DFT results

Compound & Case & Theory & Transition-state Bader charge of the reacting Si atom [e] \\
\hline
hydroxyl-terminated α-Al$_2$O$_3$(0001), 15.3 bridging OH per nm² & reaction O-H* + O-Si(OEt)3* → (O)2Si(OEt)2* + EtOH (later ligand exchange; following O-H* + Si(OEt)4 → O-Si(OEt)3* + EtOH; the grafted Si is bonded to one O of the surface), periodic surface cell, 1.37 nm² & r2SCAN+rVV10 & 3.32 \\